Computed values

We ran HSE06 on Be2AlPN4 [I-42m, no. 121] and found that its energy of formation is -1.2 eV/atom. When RbCrTiV2O8 [Cm, no. 8] is calculated with r2SCAN+U, the density is 3.84 g/cm³ and the energy above competing phases is 58 meV/atom. We ran r2SCAN+rVV10 on Cs2Ge2Te5 [C2/c, no. 15] and found that its net moment is 0.0 μB/atom. When the aluminum chromium oxide AlCrO3 [R3c, no. 161] is calculated with r2SCAN+U, the net moment is 0.6 μB/atom. We ran r2SCAN on the barium palladium sulfide Ba3Pd2S [Cmmm, no. 65] and found that its bulk modulus is 35 GPa. When double perovskite strontium aluminum tantalate [Fm-3m, no. 225] (temperature: 300, grain: 20) is calculated with r2SCAN, the lattice thermal conductivity in its best direction at 300 K by the Boltzmann equation in r2SCAN is 9.45 W/(m K), the mean lattice thermal conductivity with one isotope of each element at 300 K by the Boltzmann equation in r2SCAN is 9.47 W/(m K), the share of the heat-carrying phonons' scattering that is by four-phonon collisions at 300 K by the Boltzmann equation in r2SCAN is 15.0 %, the free path beyond which half of the heat is carried at 300 K by the Boltzmann equation in r2SCAN is 6.8 nm, the lattice thermal conductivity along a at 300 K by the Boltzmann equation in r2SCAN is 9.45 W/(m K) and the lattice thermal conductivity along b at 300 K by the Boltzmann equation in r2SCAN is 9.45 W/(m K). We ran r2SCAN+D4 on the lithium iodide Li2I3 [C2/m, no. 12] and found that its lowest optical vibration at Γ is 31 cm⁻¹, its highest vibration at Γ, with the longitudinal shift is 286 cm⁻¹ and its least principal static permittivity is 9.78. We ran LDA on the Re-Os-Ir compound Re2OsIr [Pmm2, no. 25] and found that its reflectance at 58.4 nm by TDDFT is 42.6 %, its reflectance at 30.4 nm by TDDFT is 0.74 %, its depth of absorption at 58.4 nm by TDDFT is 3.7 nm and its depth of absorption at 30.4 nm by TDDFT is 22.9 nm. When scandium aluminate [R3c, no. 161] is calculated with r2SCAN, the density is 4.08 g/cm³, the energy above competing phases is 55 meV/atom and the cohesive energy is 6.76 eV/atom. When ScAlO3 (perovskite, Pnma) is measured, the density is 4.28 g/cm³. We ran HSE06 on K2NbSbO6 [Fm-3m, no. 225] and found that its net moment is 0.0 μB/atom. We ran an optimally tuned hybrid (PBE-based, with a spin-orbit correction) on the strontium gold oxide Sr2AuO3 [C2/m, no. 12] and found that its theoretical excess of the least direct gap over the band gap, by the optimally tuned hybrid is 0.17 eV. When Ag2BiZn2AlTe2O12(110) [I41/acd, no. 142] is calculated with r2SCAN, the surface energy is 1.2 J/m2.